## NiSi (Pnma, No. 62), brittle cleavage parallel to the (100) crystallographic plane, MnP structure type (b < a < c), stepped cut, surface cell 6.49 × 6.49 Å, γ = 118°
PBEsol on rescaled r2SCAN geometries results
remark: not checked against measurements; may depend on the slab's thickness
Griffith work of fracture after relaxation (both fracture surfaces together, lowest-energy structure identified by r2SCAN): 4.57 J/m2

## Au (Fm-3m, No. 225), brittle cleavage parallel to the (110) crystallographic plane, fracture between adjacent planes of atoms initially 1.46 Å apart
RPBE on rescaled r2SCAN geometries results
remark: not checked against measurements
relaxed cleavage energy (sum over both faces, 1×1 cell): 1.364 J/m2
rigid W<sub>sep</sub> (both faces together, unrelaxed): 1.457 J/m2
ideal cleavage strength (rigid separation, estimated at the opening where the r2SCAN stress peaks): 10.3 GPa

## Bi<sub>2</sub>Te<sub>3</sub> (R-3m, No. 166), brittle cleavage parallel to the (0001) crystallographic plane, tetradymite structure, fracture plane between layers 2.97 Å apart, Te on both new surfaces
optB88-vdW on rescaled r2SCAN+rVV10 geometries results
remark: not checked against measurements
relaxed cleavage energy (sum over both faces, 1×1 cell): 0.329 J/m2
rigid W<sub>sep</sub> (both faces together, unrelaxed): 0.329 J/m2
critical cleavage stress σ<sub>c</sub> (rigid blocks, estimated at the separation where the r2SCAN+rVV10 stress peaks): 1.24 GPa

## Ru (P6<sub>3</sub>/mmc, No. 194), cleavage fracture on a (0001) plane decorated with Al_Ru substitutional defects, 7.9 Al atoms/nm² (1 per 2 primitive surface cells), charge-neutral supercell, cleaved between atomic layers 2.13 Å apart
r2SCAN meta-GGA results
remark: not checked against measurements; r2SCAN probably overstates the clean faces' magnetism
relaxed W<sub>sep</sub> (total for the two surfaces): 4.72 J/m2

## TiO2 (P42/mnm), cleavage on the (001) plane, rutile-type structure, with a stepped cut in a cell of 4.60 × 9.19 Å
PBEsol on rescaled r2SCAN geometries results
remark: not checked against measurements; may depend on the slab's thickness
Griffith work of fracture after relaxation (both fracture surfaces together, lowest-energy structure identified by r2SCAN): 2.73 J/m2

## Mo (Im-3m, No. 229), brittle cleavage parallel to the (210) crystallographic plane, fracture between adjacent planes of atoms initially 0.70 Å apart
RPBE on rescaled r2SCAN geometries results
remark: not checked against measurements; may be of another magnetic state
relaxed cleavage energy (sum over both faces, 1×1 cell): 5.86 J/m2
rigid W<sub>sep</sub> (both faces together, unrelaxed): 6.34 J/m2
ideal cleavage strength (rigid separation, estimated at the opening where the r2SCAN stress peaks): 36.2 GPa

## Cu (Fm-3m), cleavage through a sheet of Al on Cu sites in the (111) plane, 2.01 Al per nm² or 1 per 9 primitive cells of the plane, neutral cell, cut between atomic planes 2.06 Å apart
RPBE on rescaled r2SCAN geometries results
remark: not checked against measurements
relaxed W<sub>sep</sub> (total for the two surfaces): 2.21 J/m2

## Rh (Fm-3m, No. 225), cleavage fracture on a (111) plane decorated with Pd_Rh substitutional defects, 4.0 Pd atoms/nm² (1 per 4 primitive surface cells), charge-neutral supercell, cleaved between atomic layers 2.19 Å apart
r2SCAN meta-GGA results
remark: not checked against measurements; r2SCAN probably overstates the clean faces' magnetism
relaxed W<sub>sep</sub> (total for the two surfaces): 4.25 J/m2

## ZrBaO<sub>3</sub> (Pm-3m, No. 221), brittle cleavage parallel to the (100) crystallographic plane, cubic perovskite, d = 2.10 Å between the separated layers, one face terminated by Zr and O, the other by Ba and O
r2SCAN meta-GGA results
remark: not checked against measurements; may depend on the slab's thickness
relaxed cleavage energy (sum over both faces, 1×1 cell): 2.33 J/m2
rigid W<sub>sep</sub> (both faces together, unrelaxed): 2.56 J/m2
unrelaxed cleavage energy per broken bond: 0.56 eV

## SnBaO<sub>3</sub> (Pm-3m, No. 221), brittle cleavage parallel to the (100) crystallographic plane, cubic perovskite, d = 2.07 Å between the separated layers, one face terminated by Ba and O, the other by Sn and O
r2SCAN meta-GGA results
remark: not checked against measurements; may depend on the slab's thickness
relaxed cleavage energy (sum over both faces, 1×1 cell): 2.41 J/m2
rigid W<sub>sep</sub> (both faces together, unrelaxed): 2.50 J/m2
unrelaxed cleavage energy per broken bond: 0.53 eV

## InP (F-43m), cleavage on the (100) plane, with a stepped cut in a cell of 5.91 × 5.91 Å
PBEsol on rescaled r2SCAN geometries results
remark: not checked against measurements; may be of another magnetic state; the clean faces are a reconstruction, which may need heat to form; may depend on the slab's thickness
Griffith work of fracture after relaxation (both fracture surfaces together, lowest-energy structure identified by r2SCAN): 1.819 J/m2

## BeCu (Pm-3m, No. 221), brittle cleavage parallel to the (111) crystallographic plane, stepped cut, 3.78 × 6.54 Å cell
RPBE on rescaled r2SCAN geometries results
remark: not checked against measurements
Griffith work of fracture after relaxation (both fracture surfaces together, lowest-energy structure identified by r2SCAN): 3.71 J/m2

## Ir (Fm-3m), cleavage through a sheet of Ag on Ir sites in the (111) plane, 3.91 Ag per nm² or 1 per 4 primitive cells of the plane, neutral cell, cut between atomic planes 2.22 Å apart
r2SCAN meta-GGA results
remark: not checked against measurements
relaxed W<sub>sep</sub> (total for the two surfaces): 4.29 J/m2

## ZrN (Fm-3m), cleavage on the (111) plane, with a stepped cut in a cell of 6.49 × 6.49 Å at 60°
RPBE on rescaled r2SCAN geometries results
remark: not checked against measurements
Griffith work of fracture after relaxation (both fracture surfaces together, lowest-energy structure identified by r2SCAN): 4.20 J/m2

## TiSi<sub>2</sub> (Cmcm, No. 63), brittle cleavage parallel to the (010) crystallographic plane, C49, lattice axes ordered a < c < b, fracture plane in a 1.57 Å gap between atomic planes, Si in the outer layer of each face
PBEsol on rescaled r2SCAN geometries results
remark: not checked against measurements
relaxed cleavage energy (sum over both faces, 1×1 cell): 3.84 J/m2
rigid W<sub>sep</sub> (both faces together, unrelaxed): 3.93 J/m2
ideal cleavage strength (rigid separation, estimated at the opening where the r2SCAN stress peaks): 29.4 GPa

## PdCu<sub>3</sub> (Pm-3m, No. 221), brittle cleavage parallel to the (100) crystallographic plane, L1₂ structure, cleaved between planes 1.84 Å apart, pure Cu termination on one face and mixed Cu–Pd on the other
RPBE on rescaled r2SCAN geometries results
remark: not checked against measurements
relaxed cleavage energy (sum over both faces, 1×1 cell): 2.53 J/m2
rigid W<sub>sep</sub> (both faces together, unrelaxed): 2.57 J/m2
ideal cleavage strength (rigid separation, estimated at the opening where the r2SCAN stress peaks): 18.6 GPa

## MoC (P-6m2), cleavage on the (10-10) plane, WC-type structure, cut between atomic planes 1.68 Å apart, with C outermost on one side and Mo on the other
r2SCAN meta-GGA results
remark: not checked against measurements
relaxed cleavage energy (sum over both faces, 1×1 cell): 6.72 J/m2
rigid W<sub>sep</sub> (both faces together, unrelaxed): 7.74 J/m2
ideal cleavage strength (rigid separation): 58.1 GPa
crack opening at the maximum of the traction–separation curve: 0.53 Å
unrelaxed cleavage energy per broken bond: 1.98 eV

## Mg (P6<sub>3</sub>/mmc, No. 194), brittle cleavage parallel to the (11-20) crystallographic plane, fracture between adjacent planes of atoms initially 1.59 Å apart
RPBE on rescaled r2SCAN geometries results
remark: not checked against measurements
relaxed cleavage energy (sum over both faces, 1×1 cell): 1.373 J/m2
rigid W<sub>sep</sub> (both faces together, unrelaxed): 1.393 J/m2
ideal cleavage strength (rigid separation, estimated at the opening where the r2SCAN stress peaks): 6.83 GPa

## Ni<sub>3</sub>Si (Pm-3m, No. 221), brittle cleavage parallel to the (100) crystallographic plane, L1₂ structure, asymmetric cut across a 1.73 Å interlayer gap, Ni and Si outermost on one side, only Ni on the other
r2SCAN meta-GGA results
remark: not checked against measurements; r2SCAN probably overstates the clean faces' magnetism
relaxed cleavage energy (sum over both faces, 1×1 cell): 5.33 J/m2
rigid W<sub>sep</sub> (both faces together, unrelaxed): 5.54 J/m2
ideal cleavage strength (rigid separation): 38.9 GPa
crack opening at the maximum of the traction–separation curve: 0.51 Å
unrelaxed cleavage energy per broken bond: 0.52 eV